Computed values

Crystal  Method  Remark  Thermodynamic energy threshold E_thr at 0 K [eV]
dissociative electron attachment to gas-phase BBrI yielding I⁻ and BBr  ωB97M-V//ωB97X-D3(BJ)  not checked against measurements  -1.13